Calculated properties

compound  symmetry  theory  result
Sr<sub>3</sub>Au<sub>4</sub>In<sub>2</sub>Ga<sub>2</sub>  P-3m1  DFT (r2SCAN)  interband ε2 (3 eV) 6.8; interband ε2 (5 eV) 4.7
YSc<sub>5</sub>Mg<sub>6</sub>  Immm  DFT (r2SCAN)  interband ε2 (0.5 eV) 22; interband ε2 (0.75 eV) 21; interband ε2 (1 eV) 16; interband ε2 (1.25 eV) 22; interband ε2 (1.5 eV) 23; interband ε2 (2 eV) 17
Sc<sub>4</sub>CuC<sub>2</sub>Sb  P-6m2  DFT (r2SCAN)  interband ε2 (3 eV) 10; interband ε2 (5 eV) 6.4
Ni2SbTe  Pbcm  DFT (r2SCAN)  interband ε2 (3 eV) 10; interband ε2 (5 eV) 8.3
LaPd<sub>2</sub>Al<sub>3</sub>  P6/mmm  DFT (r2SCAN)  interband ε2 (0.5 eV) 23; interband ε2 (0.75 eV) 15; interband ε2 (1 eV) 15; interband ε2 (1.25 eV) 14; interband ε2 (1.5 eV) 14; interband ε2 (2 eV) 16
Zr<sub>3</sub>SnCN  P-3m1  DFT (r2SCAN)  interband ε2 (3 eV) 12; interband ε2 (5 eV) 9.5
HfNb2In  Imm2  DFT (r2SCAN)  interband ε2 (3 eV) 18; interband ε2 (5 eV) 10
In12GaBi3  P4/mmm  DFT (r2SCAN)  interband ε2 (0.5 eV) 201; interband ε2 (0.75 eV) 115; interband ε2 (1 eV) 68; interband ε2 (1.25 eV) 48; interband ε2 (1.5 eV) 34; interband ε2 (2 eV) 20
Zr<sub>3</sub>Ta  Cmcm  DFT (r2SCAN)  interband ε2 (3 eV) 17; interband ε2 (5 eV) 11
Mg5AuZn2  I4/mcm  DFT (r2SCAN)  interband ε2 (3 eV) 5.4; interband ε2 (5 eV) 1.6
BaCaPtGa  Amm2  DFT (r2SCAN)  interband ε2 (0.5 eV) 43; interband ε2 (0.75 eV) 36; interband ε2 (1 eV) 21; interband ε2 (1.25 eV) 14; interband ε2 (1.5 eV) 14; interband ε2 (2 eV) 14
Y<sub>3</sub>Mg<sub>3</sub>Rh<sub>2</sub>Al  P-62m  DFT (r2SCAN)  interband ε2 (0.5 eV) 77; interband ε2 (0.75 eV) 48; interband ε2 (1 eV) 31; interband ε2 (1.25 eV) 27; interband ε2 (1.5 eV) 32; interband ε2 (2 eV) 20
La<sub>3</sub>Mg<sub>2</sub>Ga<sub>4</sub>  C2/m  DFT (r2SCAN)  interband ε2 (0.5 eV) 52; interband ε2 (0.75 eV) 30; interband ε2 (1 eV) 22; interband ε2 (1.25 eV) 23; interband ε2 (1.5 eV) 24; interband ε2 (2 eV) 22
Ti<sub>3</sub>TlC  Pm-3m  DFT (r2SCAN)  interband ε2 (3 eV) 13; interband ε2 (5 eV) 15
YSc<sub>2</sub>Al<sub>3</sub>  P4/mmm  DFT (r2SCAN)  interband ε2 (3 eV) 16; interband ε2 (5 eV) 5.3
Ca<sub>2</sub>PtGa<sub>10</sub>  I4/mmm  DFT (r2SCAN)  interband ε2 (0.5 eV) 60; interband ε2 (0.75 eV) 48; interband ε2 (1 eV) 27; interband ε2 (1.25 eV) 21; interband ε2 (1.5 eV) 18; interband ε2 (2 eV) 26